First-principles data

- DyFe₃B₂ (dysprosium iron boride) [P6/mmm], applied [112̄0]–[0001] shear of +6.75%: PBEsol+SOC density of states within about 0.2 eV of the Fermi level 1.476 states/eV per atom, largest spin moment on one atom 4.607 μB, largest orbital moment on one atom, in size 2.331 μB